First-principles data

monoclinic Br$_{2}$HfI$_{4}$In$_{2}$ (space group C2/m), +1.5% (100) biaxial strain / r2SCAN / electron effective mass m* 1.11 m0
Pb3TeSeI2 (space group Cm) / SevenNet-0 (machine-learned potential) / formation energy -0.64 eV/atom
hexagonal Ga$_{2}$La (space group P6/mmm) / SG4 / softest optical mode frequency at q = 0 (negative if unstable) 66.64 cm⁻¹
hexagonal GeMnNi (space group P6$_{3}$/mmc), spin spiral with a rotation angle of 90° / PBEsol / average nearest-neighbor distance ⟨d$_{NN}$⟩ 2.404 Å
rhombohedral AsB$_{2}$Bi (space group R3m), in the unit cell of B$_{2}$AsSb / HSE06 / calculated band gap E$_{g}$ 0.61 eV
monoclinic F$_{3}$Rn (space group P2$_{1}$/c) / HSE06+D3 / calculated band gap E$_{g}$ 4.61 eV
Zn7MgSe7Te (space group P3m1) / HSE06 / D$_{calc}$ 4.977 g cm⁻³ / average nearest-neighbor distance ⟨d$_{NN}$⟩ 2.485 Å / length of lattice vector a 4.086 Å / lattice parameter c 26.82 Å / average Mg-site bond length (4 nearest neighbors) 2.543 Å
monoclinic GeHf$_{2}$O$_{8}$Zr (space group C2/m) / r2SCAN / atomic volume 11.7 Å³/atom
trigonal ordered Hf$_{0.5}$Zr$_{0.5}$SeTe (space group P$\bar{3}$m1), +1% (0001) biaxial strain / LDA+SOC / mean density of states in a window of roughly ±0.4 eV centred on E$_{F}$ 0.302 states/eV per atom
cubic HLaO (space group F$\bar{4}$3m) / HSE06 / calculated band gap E$_{g}$ 4.81 eV
orthorhombic NbO$_{7}$Y$_{3}$ (space group Pnma) / LDA (remark: doubtful: it includes the strain energy of another functional's geometry) / formation energy -3.77 eV/atom
monoclinic Al$_{2}$As$_{4}$Ga$_{4}$PSb (space group Cm) / r2SCAN / reciprocal of the direction-averaged inverse hole effective mass 0.183 m0
tetragonal As$_{2}$Si$_{2}$TaV (space group P4mm), +1.2% (110) biaxial strain / r2SCAN-L / calculated band gap E$_{g}$ 0.00 eV
hexagonal AlIr$_{2}$SnZr$_{2}$ (space group P$\bar{6}$m2), in the unit cell of Zr$_{2}$Ir$_{2}$GaAl / HSE03 / calculated band gap E$_{g}$ 0.00 eV
tetragonal Hg$_{7}$STe$_{6}$ (space group I$\bar{4}$m2) / PET-OMat-S (machine-learned potential) / formation energy -0.14 eV/atom
rhombohedral NbS$_{6}$TiV (space group R3), in the unit cell of VHfNbS$_{6}$ / optB88-vdW / mean density of states in a window of roughly ±0.2 eV centred on E$_{F}$ 0.543 states/eV per atom / degree of spin polarisation around E$_{F}$ 52.09 % / max. atomic spin moment m$_{s}$ 1.235 Bohr magnetons
HfFe4Zr (space group F-43m), on the lattice of HfFe4Pd / optB88-vdW / mean density of states in a window of roughly ±0.2 eV centred on E$_{F}$ 0.844 states/eV per atom / degree of spin polarisation around E$_{F}$ -16.59 % / max. atomic spin moment m$_{s}$ 1.665 Bohr magnetons
orthorhombic Fe$_{4}$MnPt (space group Cmmm) / r2SCAN / atomic volume 13.0 Å³/atom
orthorhombic ordered Sr$_{2}$InCu$_{3}$Sn$_{1.5}$Ge$_{2.5}$ (space group Fmm2) / PBEsol / mean density of states in a window of roughly ±0.4 eV centred on E$_{F}$ 0.295 states/eV per atom
orthorhombic Cr$_{3}$Mn$_{2}$RuTa$_{2}$ (space group Pmmm) / rMS-RPBEl (remark: doubtful) / net magnetic moment μ 0.27 Bohr magnetons per atom
RhFeNi2O6 (space group R3), R3 order with 50% unlike pairs / HSE06 (remark: doubtful) / net magnetic moment μ 0.70 Bohr magnetons per atom
rhombohedral Ba$_{6}$O$_{15}$Pt$_{5}$ (space group R32) / SevenNet-0 (machine-learned potential) / softest optical mode frequency at q = 0 (negative if unstable) 27.22 cm⁻¹
Ta2W3Sn (space group Cmmm) / PET-OMat-S (machine-learned potential) / atomic volume 17.5 Å³/atom
chi-Co$_{3}$W, -2.4% (0001) biaxial strain / EAM (force field) / strain energy 19.41 meV atom⁻¹ / avg. in-plane stress (+ = tension) -11.37 GPa
rhombohedral BaBiO$_{3}$ (space group R$\bar{3}$), uniaxial strain ∥ [0001]: -3% / HSE06 / calculated minimum direct energy gap 2.099 eV / strain energy 6.838 meV atom⁻¹ / uniaxial normal stress (compression negative) -4.204 GPa
monoclinic O$_{7}$Sb$_{2}$Zn$_{2}$ (space group C2/m), uniaxial strain ∥ [001]: +1.2% / WC / calculated minimum direct energy gap 1.982 eV
cubic Cu$_{2}$MgY (space group Fm$\bar{3}$m) / r2SCAN / mean density of states in a window of roughly ±0.2 eV centred on E$_{F}$ 0.737 states/eV per atom / average electron speed at the Fermi level 4.854 10⁵ m/s / G$_{VRH}$ 22.72 GPa / polycrystalline Young's modulus (Hill) 61.91 GPa / C11 109.0 GPa / C12 58.09 GPa
orthorhombic ordered CdSe$_{0.4}$Te$_{0.6}$ (space group Immm) / r2SCAN / D$_{calc}$ 7.009 g cm⁻³ / average nearest-neighbor distance ⟨d$_{NN}$⟩ 2.894 Å / length of lattice vector a 4.158 Å / b-axis lattice constant 5.957 Å / lattice parameter c 21.10 Å / average Cd-site bond length (6 nearest neighbors) 2.969 Å
B2 AsSc / WC / mean density of states in a window of roughly ±0.2 eV centred on E$_{F}$ 0.872 states/eV per atom
Ag3LiNaKP2 (space group R3m), lattice fixed to that of KNaLiAu3P2 / r2SCAN / lowest photon energy hν with α ≥ 10 μm⁻¹ 1.490 eV / index of refraction at 589 nm 3.872 / index of refraction at 193 nm 1.134 / extinction coefficient κ (λ = 193 nm) 1.355
tetragonal FePPdPt$_{4}$ (space group P4/mmm) / PBEsol / net magnetic moment μ 0.00 Bohr magnetons per atom
rhombohedral InLuO$_{3}$ (space group R3c) / r2SCAN / K$_{0}$ 167 GPa